zinc-blende ZnS [F-43m], chlorine-hydrogen pair (Cl_{S}–H_{i}), in its lowest form at each charge by hybrid DFT (HSE06) (remark: not checked against measurements) → P_min (q = 0), lowest principal value of the elastic dipole tensor Pij (P > 0 for expansion) 0.0 eV, P2 (q = 0), elastic dipole tensor eigenvalue with P1 ≤ P2 ≤ P3 (positive for expansion) 6.4 eV, P1 in the 0 charge state (elastic dipole principal values ordered P1 ≥ P2 ≥ P3, positive for dilatation of the crystal) 6.4 eV
methylated amorphous SiO2 (a model of SiOCH), with 2.8 Si-CH3 and 1.4 OH per nm², (1,3-cyclohexadiene)(p-cymene)ruthenium adsorbed, 1.45 nm² cell, gas at 10 Pa by transition-state theory on rev-vdW-DF2//r²SCAN+rVV10 (remark: not checked against measurements; one patch of a glass that a learned potential made; the slab may have a lower form) → log10(θ) at adsorption-desorption equilibrium for the intact molecule, 250 °C, reactions ignored -8.5
gas-phase ion-pair formation e⁻ + Ir(OMe)2 → Ir(OMe)⁻ + OCH3⁺ (rearranged) + e⁻ by B2GP-PLYP-D3(BJ)//ωB97X-D3(BJ) (remark: not checked against measurements; a ground state's spin is unsure; spin-contaminated) → thermochemical threshold at 0 K 9.64 eV
elementary step *CH3CCHCCH2 → *CH2CCHCCH2 + *H over Sc/Si-terminated ScSi(010) (lattice parameters ordered c < a < b) by rev-vdW-DF2 (remark: not checked against measurements) → energy of reaction with all species adsorbed separately 0.08 eV
clean adatom-covered Ge(111)-(2×2) surface, reaction SiH4(g) → SiH3* + H* (dissociative adsorption; SiH3 goes to the Ge rest atom and H to the Ge adatom) at an adatom and the nearest rest atom (bare Ge and bare Ge), 1.66 nm² cell by r²SCAN+rVV10 (remark: not checked against measurements) → adsorption energy before reaction (negative if bound) -0.25 eV, E_rxn (product vs. separated reactants) -0.90 eV
surface reaction SiHCl3* → SiHCl2* + Cl* on the Ni-terminated δ-Ni2Si(100) surface (axes b < a < c) by harmonic transition-state theory on r²SCAN+rVV10//rev-vdW-DF2 (remark: the same calculation in rev-vdW-DF2 missed its lab check on barriers; it probably has a faster way to split) → log₁₀ of the forward rate constant kf (s⁻¹) at 200 °C 9.4, log₁₀ of the forward rate constant kf (s⁻¹) at 300 °C 9.9, log₁₀ of the forward rate constant kf (s⁻¹) at 400 °C 10.3, log10 of the reverse rate constant in s⁻¹ at 300 °C, per site at unit coverages 2.9, log10 of the reaction probability per gas-surface collision at 300 °C 0.0
cubic NiAl [Pm-3m], vacancy-assisted silver migration, on Ni's site, paired with a vacancy of Ni by DFT (r2SCAN) (remark: not checked against measurements; an upper bound; activation energies built on it missed their lab check) → migration energy for three-dimensional diffusion 2.78 eV, peak energy of the highest impurity–vacancy exchange step, measured from the most strongly bound impurity–vacancy pair 2.10 eV
SnH2(CF3) → SnH(CF3) + H (gas phase) by PBE0-D3(BJ)//ωB97X-D3(BJ) (remark: not checked against measurements) → dissociation energy at 0 K 1.89 eV
gas-phase reaction [Sc(tBu)3]2 → 2 Sc(tBu)3 by a collision-limit estimate on PBE0-D3(BJ) (remark: not checked against measurements; the functionals disagree widely; a species has a lower, rearranged form; at the collision or kT/h limit) → upper bound on log10(k∞/s⁻¹) at 400 °C 13.1
bare TiN(100) surface, reaction SiMe3(NMe2) → C5H14NSi* + H* (by C-H scission, on the surface's metal atoms; SiMe3(NMe2) = (dimethylamino)trimethylsilane), 1.16 nm² cell by RPBE//r²SCAN+rVV10 (remark: not checked against measurements) → reaction energy from the separated reactants to the adsorbed products 1.24 eV
HfO2 [Pca21], vacancy of Hf, net spin 0 μB at charge -2 and 1 μB at charge -3, in a metastable form at charge -2 by DD-r²SCAN + one-dimensional multiphonon theory with HSE06 coupling (remark: a lower electronic state was found; one charge is never the lowest (negative U); one vibration describes it poorly; other routes probably dominate; such values missed their lab check badly, and real capture can be far faster) → hole trapping cross-section at 300 K, direct multiphonon mechanism, trap charge -3 before capture 1.6e-16 cm²
single Mo vacancy at the bcc-Mo(111) surface, in a larger cell of 135 sites, ideal cut by DFT-PBEsol (remark: the same calculation in r2SCAN missed its lab check on pure metals' adatoms; this ideal face wouldn't be stable in equilibrium) → activation energy for migration 1.63 eV
amorphous In-Ga-Zn oxide (In:Ga:Zn = 2:3:1), Ga atom (with a share of the trapped electrons; neighbours O at 1.90, 1.93 and 1.98 Å; nearest metal Ga at 2.40 Å; 2.52 Å from the defect) at interstitial H (charge -1; as a hydroxyl; nearest metals Zn at 2.5 Å, Ga at 2.5 Å, Ga at 2.6 Å, Ga at 2.8 Å and Ga at 3.2 Å) by DFT (r2SCAN) (remark: not checked against measurements; a learned potential made the glass; metals trap two of the electrons, and in HSE06 such forms are almost never as stable as charge +1; without the cell's charged background, about 0.2 eV higher per unit of positive charge; with the core hole its sign may differ) → initial-state Ga 1s core-level binding energy shift relative to the Ga average in the defect-free film 0.16 eV, Ga 1s binding energy shift without final-state effects, relative to the same atom in the absence of the defect 0.07 eV
amorphous InGaZnO4, In atom (bonded to 6 O; 3.16 Å from the defect) at interstitial H (charge +1; as a hydroxyl; nearest metals In at 2.5 Å, Ga at 2.5 Å, Zn at 2.5 Å, In at 2.5 Å and In at 3.0 Å) by HSE06 on r²SCAN geometries (remark: such values missed their lab check, which had only other elements; a learned potential made the glass) → ¹¹⁵In C_Q -101 MHz
[Ga(H2O)6]³⁺ + C2H3N3 ⇌ [Ga(C2H3N3)(H2O)5]³⁺ + H2O in water, ligand, in any protonation state: 1,2,4-triazole by LC-ωPBE-D3(BJ)/SMD//B3LYP-D4 with no outer waters (remark: the same calculation in ωB97M-V/SMD missed its lab check; the method's mean absolute error on like measurements is 8.8 log units) → lg K for complex formation at 25 °C 3.5
amorphous Si3N4 with 4.3 NH2 and 4.3 NH per nm², reaction N-[C3H7Cl2Si]* + MoO2Cl2 → N-MoOCl2(O[C3H7Cl2Si])* at a full inhibitor layer of trichloro(propyl)silane (bound by Si(nPr)Cl3 + H* → SiC3H7Cl2* + HCl; 2.6 per nm²), 1.16 nm² cell, gas at 10 Pa by transition-state theory on rev-vdW-DF2//r²SCAN+rVV10 (remark: not checked against measurements; its edge-sharing tetrahedra may be unusually reactive; one patch of a glass that a learned potential made; the slab has a lower form; the top may be a constrained point on the way into the layer; with estimated vibrations) → log10 of the rate constant from the adsorbed state in s⁻¹ at 400 °C -4.9
clean W(110), reaction SiMe3(NEt2) → C7H18NSi* + H* (by C-H scission; SiMe3(NEt2) = (diethylamino)trimethylsilane), 1.13 nm² cell by r²SCAN+rVV10 (remark: this method missed its lab check on barriers) → reaction barrier from the adsorbed state 0.38 eV, ΔE‡ relative to the separated reactants -0.81 eV
reaction 1/2 [ScCl3]2(g) + 9 Al(CH3)2Cl(g) → Al3Sc(s) + 6 Al(CH3)Cl2(g) + 12 CH3(g) by ωB97M(2) with measured sublimation enthalpies and rev-vdW-DF2's formation energy of the solid (remark: the same calculation in ωB97M-V missed its lab check) → 298 K reaction enthalpy 21.85 eV
GeSe2 (amorphous), reaction Se-Se + HF → Se-F + H-Se of one molecule with one Se-Se bond, mean over 2 typical bonds by r²SCAN on r²SCAN+rVV10 geometries (remark: barely checked against measurements; a learned potential made the glass; probably about 0.2 eV too low, to judge by coupled cluster on molecules; many such bonds gave no path; at some sites the attacked bond doesn't fully break; at some sites a higher saddle may lie on the way) → barrier height ΔE‡ relative to the infinitely separated molecule and glass 1.98 eV, barrier to reaction from the molecule's energetically most favourable state beside the bond 2.26 eV
Si, carbon-vacancy complex (C_{Si}–V_{Si}), net spin 1 μB at charge -1 and 0 μB at charge -2 by hybrid DFT (HSE06) (remark: the spin is unsure; such values missed their lab check) → reorganization energy in charge state -1, from the optimized geometry of charge state -2 0.28 eV, dimensionless Huang–Rhys coupling constant S for the defect relaxing in charge state -1 from its charge -2 geometry 17, accepting-mode phonon energy ħΩ for charge state -1, along the -1/-2 configuration coordinate 16 meV, reorganization energy in charge state -2, from the optimized geometry of charge state -1 0.29 eV, dimensionless Huang–Rhys coupling constant S for the defect relaxing in charge state -2 from its charge -1 geometry 17, accepting-mode phonon energy ħΩ for charge state -2, along the -1/-2 configuration coordinate 17 meV
gas-phase reaction Ni(PMe3)4 → Ni(PMe3)3 + PMe3 by r²SCAN-D4//PBE0-D3(BJ) (remark: this method missed its lab check) → enthalpy of bond dissociation at 298 K 155.7 kJ mol⁻¹
CH3CCHC(CH2)O adsorbate on the aluminum-terminated (001) face of θ-CuAl2 by rev-vdW-DF2 → minimum bond length from adsorbed-species carbon to surface aluminum 2.01 angstrom, minimum bond length from adsorbed-species oxygen to surface aluminum 2.04 angstrom, max. C-C bond length (adsorbate) 1.54 angstrom, C–O bond length in the adsorbate 1.35 angstrom
a-InZnO (In:Zn = 2:1), O atom (of those within 4 Å) whose 1s level changes most at an O vacancy (charge +2) by LAK ΔSCF on r²SCAN geometries (remark: not checked against measurements; a learned potential made the glass; without the cell's charged background, about 0.2 eV higher per unit of positive charge; some sites include a lasting rearrangement of the glass) → mean O 1s core-level binding-energy shift over 8 sites (relative to the O mean in the defect-free film) 0.42 eV, O 1s BE shift vs. the defect-free film's O mean (lowest of 8 sites) 0.05 eV, highest of 8 site-resolved oxygen 1s binding-energy shifts, with the oxygen mean in the defect-free film taken as zero 1.08 eV, average O 1s binding energy of the 3 sites bonded to 3 In and 1 Zn minus the average for O in the defect-free film 0.32 eV, O 1s core-level shift (CLS) averaged over the 3 sites with 4 In as bonded neighbours and referenced to the mean O binding energy in the defect-free film 0.65 eV
Si0.5Ge0.5(100)-(2×1), with one H on each dimer atom, etch step (*Ge)(*GeH)(*Si)Si(OH) + H2O(g) + H2O(g) → (*Ge)(*GeH)Si(OH)2 + *SiH + H2O(g) (H2O breaking the Si-Si back bond, with a second H2O as the proton's relay), at the Si that starts bonded to O at 1.66, Si at 2.36, Ge at 2.41 and Ge at 2.47 Å, whose 2.36 Å bond breaks, 1.22 nm² cell by HSE06-D3(BJ)//r²SCAN+rVV10 (remark: its k-points omit Γ, so the gap may be too wide; one random arrangement of the alloy) → theoretical energy gap Eg of the thin slab with its surface states prior to the reaction 2.02 eV, energy of the highest occupied state of the initial slab, referenced to vacuum -5.14 eV, energy of the lowest unoccupied state of the initial slab, referenced to vacuum -3.12 eV, theoretical electronic gap of the thin slab model at the TS geometry, counting surface states 1.85 eV, theoretical band gap Eg of the thin slab after reaction (surface states included, any gas-phase product removed) 2.15 eV, highest occupied orbital energy ε_HOMO of the slab relative to E_vac (post-step, any volatile product removed) -5.18 eV